At the rev-vdW-DF2 on r2SCAN+rVV10 geometries level, the reaction Si-O + NH3 → Si-NH2 + H-O of one molecule with one Si-O bond in densified amorphous SiO2 (at one 1.63 Å bond picked for a low product, with the attacked Si bonded to 4 O, and the leaving O to 2 Si at an angle of 138° to the bond) (remark: barely checked against measurements; the glass is a bond-switching model; other bonds change too; probably about 0.2 eV too low, to judge by coupled cluster on molecules; includes the molecule's move from another atom, where it may react more easily) shows an activation energy relative to the molecule's lowest-energy state next to the bond of 0.88 eV.
At the r2SCAN+rVV10 level, the etch step (*Ge)3Ge(NH2) + H2O(g) → (*Ge)2Ge(NH2)(OH) + *GeH (H2O breaking the Ge-Ge back bond) on H-terminated Ge(111) (one H per surface Ge atom) (in-plane cell area of 1.25 nm²) (remark: this method missed its lab check on barriers) shows an energy barrier from the adsorbed reactants to the transition state of 2.08 eV, a transition-state energy relative to the separated reactants of 1.74 eV and an E_a,rev of 1.01 eV.
According to r2SCAN+rVV10, the etch step (*Ge)2GeCl2 + HCl(g) → (*Ge)GeCl3 + *GeH (HCl breaking the Ge-Ge back bond; once the site has reacted with 1 HCl) on chlorine-passivated Si0.5Ge0.5(100)-2×1 surface with a single Cl bonded to every dimer atom (germanium atom with starting bonds of 2.17 and 2.18 Å to chlorine and 2.45 and 2.46 Å to germanium, losing the 2.46 Å bond, 1.22 nm² simulation cell) (remark: this method missed its lab check on barriers; includes the strain of a crowded layer; one random arrangement of the alloy) has an energy barrier from the adsorbed reactants to the transition state of 1.61 eV, a transition-state energy relative to the separated reactants of 1.40 eV, an E_a,rev of 1.64 eV and an overall activation energy (maximum energy increase from any state to any subsequent state) of 1.61 eV.
According to RPBE//r2SCAN+rVV10, the etch step (*N)2Si(OH)2 + H2O(g) + H2O(g) → (*N)Si(OH)3 + *NH + H2O(g) (H2O breaking the Si-N back bond, with a second H2O as the proton's relay; once the site has reacted with 1 H2O; the site also has a dative bond to *NH2) on β-Si3N4(0001) with 6.0 OH and 6.0 NH per nm² (1.50 nm² cell) (remark: r2SCAN+rVV10 missed its lab check on barriers; a higher saddle may lie on the way; includes the relief of any strain from the step before; the saddle covers only part of the step; the surface is metastable, as it has a lower form) has an energy barrier from the adsorbed reactants to the transition state of 1.68 eV, a transition-state energy relative to the separated reactants of 1.17 eV and a reverse activation energy relative to the adsorbed products of 0.46 eV.
At the HSE06-D3(BJ)//r2SCAN+rVV10 with a ωB97M-V cluster correction level, the etch step (*Si)(*SiH)2Si(NH2) + HCl(g) → (*Si)(*SiH)SiCl(NH2) + *SiH2 (HCl breaking the Si-Si chain bond) on H-terminated Si(110) (one H per surface Si atom) (in-plane cell area of 1.25 nm²) (remark: r2SCAN+rVV10 missed its lab check on barriers) shows an energy barrier from the adsorbed reactants to the transition state of 1.70 eV, a transition-state energy relative to the separated reactants of 1.38 eV and an E_a,rev of 0.57 eV.